Calculated properties

Formula, Case, Functional, Remark, Result
gaseous SbMe2(OiPr), name: isopropoxodimethylantimony, B2GP-PLYP-D3(BJ)//ωB97X-D3(BJ), not checked against measurements, vertical IP 8.47 eV; adiabatic ionization energy (AIE) 7.94 eV
"AlN in the flat-layer P6_3/mmc-type hexagonal structure (planarity imposed), with Mg on 16.7% and Zr on 16.7% of cation sites", "wz (0001) in-plane lattice, ε∥ = +3%, 1 SQS, Al32Mg8Zr8N48", PBEsol, not checked against measurements, energy relative to the wurtzite film 61.5 meV per formula unit
a single Y adatom on Ir(111), -, r2SCAN+rVV10, -, "adatom–Ir bond length (shortest) at the lowest-barrier diffusion transition state 2.59 Å; height h at the TS of the most favorable hop, above the top atom of the clean surface 2.18 Å; Bader charge at the transition state of the lowest-barrier hop 1.60 e; abs(ms) of the adatom from Hirshfeld partitioning, saddle point of the lowest-barrier hop 0.00 μB"
the reaction SiH2CH3* → SiHCH3* + H* on Si-terminated ZrSi2(021) (axes c < a < b), -, r2SCAN+rVV10//rev-vdW-DF2, not checked against measurements, "reaction energy E_rxn, non-interacting separate adsorbates -0.39 eV"